Calculations on a (110)-oriented surface of TiFeCoAl (space group F-43m) (spin-restricted) with r²SCAN yield a γ_surf of 2.98 J/m².
Calculations on a (001)-oriented surface of Rb2Zn3SiP4 (space group Ibam) with r²SCAN+rVV10 yield a γ_surf of 0.43 J/m².
Calculations on a (100)-oriented surface of maslovite (BiPtTe) with r²SCAN+rVV10 yield a γ_surf of 0.63 J/m².
With r²SCAN, we obtain for the (010) surface of MgRu2P (space group Cmcm) a γ_surf of 1.54 J/m².
With r²SCAN, we obtain for a (310)-oriented surface of cubic LaAlO3 a γ_surf of 1.80 J/m².
With r²SCAN+rVV10, we obtain for a (101)-oriented surface of MgCdSn2As4 (space group I-4) (remark: may be polar) a γ_surf of 0.87 J/m².
Calculations on a (102)-oriented surface of Sc2Pt (space group Pnma) with r²SCAN yield a γ_surf of 1.43 J/m².
With r²SCAN, we obtain for a (110)-oriented surface of Na2Pt4Sb3 (space group Cmce) a γ_surf of 0.69 J/m².
Calculations on a (110)-oriented surface of Sc2WO6 (space group P42/mnm) with r²SCAN yield a γ_surf of 0.94 J/m².
Calculations on a (010)-oriented surface of Y3Ge4 (space group Cmcm) with r²SCAN yield a γ_surf of 0.93 J/m².
With r²SCAN, we obtain for a (100)-oriented surface of ZnCr5Se8 (space group C2/m) a γ_surf of 0.41 J/m².
Calculations on a (10-11)-oriented surface of Mg3OsO6 (space group R-3) with r²SCAN yield a γ_surf of 1.20 J/m².
With r²SCAN, we obtain for a (100)-oriented surface of Fe3Ir (space group P4/mmm) a γ_surf of 2.53 J/m².
With r²SCAN+rVV10, we obtain for the (132) surface of Mg2CdS3 (space group Fdd2) a γ_surf of 0.71 J/m².
Calculations on the (20-23) surface of BaGeTeO6 (space group P-6c2) with r²SCAN+rVV10 (remark: may be polar) yield a γ_surf of 1.17 J/m².
With r²SCAN, we obtain for a (001)-oriented surface of ZrMnFe (space group Amm2) a γ_surf of 1.98 J/m².
Calculations on the (001) surface of Cu2CdSnTeS3 (space group Cm) with r²SCAN yield a γ_surf of 0.28 J/m².
With r²SCAN+rVV10, we obtain for a (210)-oriented surface of Cd3BeS4 (space group Pmn21) a γ_surf of 0.56 J/m².
With r²SCAN, we obtain for a (100)-oriented surface of Sr2La2MgSn3O12 (space group P1) (remark: may be polar) a γ_surf of 1.41 J/m².
Calculations on a (001)-oriented surface of Sc5SbTe4 (space group I4/m) with r²SCAN yield a γ_surf of 0.44 J/m².
With GGA-PBEsol, we obtain for the (001) surface of Dy5AuTl4 (space group P4/mmm) a γ_surf of 1.18 J/m².
With r²SCAN+rVV10, we obtain for the (010) surface of Ca3MgTe4 (space group Cmmm) a γ_surf of 0.44 J/m².
With r²SCAN, we obtain for the (118) surface of Zn4BeS5 (space group I-4m2) a γ_surf of 0.70 J/m².
Calculations on a (111)-oriented surface of MgAg5 (space group Cmmm) with r²SCAN yield a γ_surf of 1.04 J/m².